DFT results

* Sr2Ag5Zn5 in Pmmm, No. 47: r2SCAN density 7.24 g/cm³, energy above competing phases 17 meV/atom, cohesive energy 2.32 eV/atom, states at Fermi level 0.39 per eV per atom
* Ag2MgGeSe4 in I-4: AMSET without the carriers' screening of phonons (r²SCAN's bands fitted to HSE06's, with spin-orbit coupling) share of polar phonons in the pure crystal's scattering of electrons at 600 K 89 %, ratio of the best axis's peak power factor with electrons at 600 K by AMSET to the worst axis's at that doping 1.0, peak power factor with electrons at 600 K by AMSET along the best axis 4.8 μW/(cm K²), conductivity with 10¹⁹ electrons per cm³ at 600 K by AMSET 158 S/cm, mobility with 10¹⁹ electrons per cm³ at 600 K by AMSET 99 cm²/(V s)
* Ca2ScO3 in P-3m1, (01-13) surface: r²SCAN+rVV10 surface energy 1.05 J/m2
* EuGaSn in P6_3/mmc, No. 194: r2SCAN density 7.04 g/cm³, energy above competing phases -37 meV/atom, cohesive energy 3.43 eV/atom, states at Fermi level 0.22 per eV per atom
* Ta6O in C2/m, (11-2) surface: r2SCAN surface energy 2.69 J/m2
* BaMn2Ru4O11 in C2/c, No. 15: time-dependent r²SCAN main peak of electron energy loss by TDDFT 28.6 eV
* Ba2PbCeO6 in R-3, No. 148: HSE06 (remark: without LO-TO splitting) top optical phonon 689 cm-1
* Sc2TaB6 in P6/mmm, No. 191: r2SCAN net moment 0.00 μB/atom
* Sc4Pd3Cu in P4/mmm, (110) surface: r2SCAN work function 3.58 eV
* ScZrPb in P4/nmm: Meep, on r²SCAN wire-grid extinction ratio at 248 nm 32.3 dB, wire-grid transmittance at 248 nm 45 %
* Ta4CN in P-3m1: r2SCAN shear modulus 136 GPa, Young's modulus 351 GPa
* HfIn4C4 in P-3m1, No. 164: r2SCAN energy of formation 0.56 eV/atom
* Zr4CN3 in C2/m, No. 12: r2SCAN phonon-limited resistivity at 300 K along the best direction 13.27 μΩ cm, ratio of the highest to the lowest resistivity by direction 1.23, phonon-limited resistivity at 77 K by Ziman's formula in r2SCAN 1.10 μΩ cm, rise of the phonon-limited resistivity with temperature at 300 K in r2SCAN 0.450 % per K, Drude lifetime of the electrons at 300 K in r2SCAN 6.7 fs, plasma energy in r2SCAN 7.11 eV
* ScZr4N4 in C2/m, No. 12, spin-orbit: if heavy: r2SCAN resistivity at 300 K of a square wire 8 nm wide in r2SCAN, with any correction for spin-orbit coupling 52.0 μΩ cm
* TiNbC2 in R-3m, No. 166: G0W0@r²SCAN lifetime of electrons at 2 eV by G0W0 9.1 fs, inelastic mean free path of electrons at 2 eV by G0W0 4.4 nm, inelastic mean free path of electrons at 5 eV by G0W0 1.1 nm, lifetime of holes at 2 eV by G0W0 13.2 fs, inelastic mean free path of holes at 2 eV by G0W0 9.6 nm
* filled skutterudite SrRu4Sb12: r2SCAN density 7.91 g/cm³, energy above competing phases -17 meV/atom, cohesive energy 3.73 eV/atom, states at Fermi level 0.44 per eV per atom
* Gd3Si2O8Br in Ima2, U: 5, valence: 3: r²SCAN+U, with Gd³⁺ and U = 5 eV position of the highest filled 4f level by r2SCAN+U -5.0 eV, position of the lowest empty 4f level by r2SCAN+U 6.0 eV
* Sr3Al8 in Immm, No. 71: r2SCAN net moment 0.00 μB/atom
* PtIrTe3 in R-3m, No. 166: r²SCAN+D4 bulk modulus 64 GPa
* antifluorite magnesium germanide in Fm-3m, No. 225: harmonic phonons in HSE06 (as a correction to r²SCAN's) root-mean-square displacement of Ge along one axis at 298 K by HSE06 0.0845 Å, mean frequency of Ge's vibrations by HSE06 150 cm⁻¹
* SrCa4O5 in I4/m, No. 87: r2SCAN volume 14.4 Å³/atom
* CaAuSn in Imm2, No. 44: r2SCAN density 8.19 g/cm³, energy above competing phases 7 meV/atom, cohesive energy 3.70 eV/atom, states at Fermi level 0.33 per eV per atom
* wurtzite lanthanum nitride, temperature: 300: Boltzmann equation in PBEsol mean lattice thermal conductivity at 300 K by the Boltzmann equation in PBEsol 24.52 W/(m K), lattice thermal conductivity in its worst direction at 300 K by the Boltzmann equation in PBEsol 21.98 W/(m K), ratio of the best direction's lattice thermal conductivity to the worst's at 300 K by the Boltzmann equation in PBEsol 1.35, mean width of the phonons, as a share of their frequency, at 300 K by the Boltzmann equation in PBEsol 1.71 %, share of the lattice thermal conductivity that is tunnelling between modes at 300 K by the Boltzmann equation in PBEsol 0.36 %
* CaNiBN in P4/nmm: r²SCAN, harmonic top of the phonon spectrum by r2SCAN 1281 cm⁻¹, lowest phonon among the waves that double the cell (negative if imaginary) by r2SCAN 72 cm⁻¹, ratio of the lowest phonon gap's upper edge to its lower (1 if there is no gap) by r2SCAN 1.22, harmonic heat capacity per volume at 298 K by r2SCAN 2.729 MJ/(m³·K)